At the r2SCAN+rVV10 level, zinc blende GaN co-doped with 8.33% Li and 8.33% Ta on the cation sites (relaxed lattice parameters and positions (zero stress), one Ga40Li4Ta4N48 SQS, no configurational averaging) shows a mean Bader charge of Ga of 1.64 e, a mean Bader charge of Ta of 2.48 e, a mean Bader charge of Li of 0.87 e and a mean Bader charge of N of -1.65 e.
According to r2SCAN+rVV10, GaN with dual cation substitution by Mg (12.5%) and Ge (12.5%) in the layered-hexagonal (h-BN-type) phase, layers held planar (relaxed lattice parameters and positions (zero stress), one Ga36Mg6Ge6N48 SQS, no configurational averaging) has a mean Bader charge of Ga of 1.70 e, a mean Bader charge of Ge of 2.10 e, a mean Bader charge of Mg of 1.71 e and a mean Bader charge of N of -1.75 e.